Computed values

## Mg$_2$SnSiN$_4$ (I-42m)
r²SCAN+rVV10 results
magnetic moment: 0.0 μB per atom

## NaC$_{10}$NF$_{14}$ (P-1)
Meep, on r²SCAN with the gap of HSE06 results
wire-grid extinction ratio at 193 nm: 0.9 dB
wire-grid transmittance at 193 nm: 72 %

## HfMoSb$_4$ (Cm), (20-1) facet
r2SCAN results
surface energy: 0.7 J/m²

## Fe15O16 (P1)
r²SCAN+U with the gap of HSE06, with independent particles results
film's extinction coefficient k at 248 nm: 0.68
film's refractive index n at 248 nm: 2.51

## La$_2$In$_3$Sn$_3$ (P4mm)
r²SCAN, for the best-conducting or the mean polarisation results
energy of the lowest plasmon for the best-conducting or the mean polarisation: 12.58 eV

## Ba$_3$V$_2$O$_8$ (R-3m)
r²SCAN+rVV10 results
lattice thermal conductivity along a at 300 K by the Boltzmann equation in r2SCAN: 1.15 W/(m K)
lattice thermal conductivity along b at 300 K by the Boltzmann equation in r2SCAN: 1.15 W/(m K)
lattice thermal conductivity along c at 300 K by the Boltzmann equation in r2SCAN: 1.23 W/(m K)
free path beyond which half of the heat is carried at 300 K by the Boltzmann equation in r2SCAN: 3.5 nm
mean lattice thermal conductivity with one isotope of each element at 300 K by the Boltzmann equation in r2SCAN: 1.18 W/(m K)
share of the heat-carrying phonons' scattering that is by four-phonon collisions at 300 K by the Boltzmann equation in r2SCAN: 39.8 %

## orthorhombic NaTaO$_3$ (Pnma)
G0W0@r²SCAN, with spin-orbit coupling where it matters, at 300 K results
density-of-states mass of the electrons by G0W0: 0.61 mₑ

## ZnBe$_2$Se$_3$ (Cc)
strained cells' levels (r²SCAN, without spin-orbit coupling) results
holes' deformation potential: 1.9 eV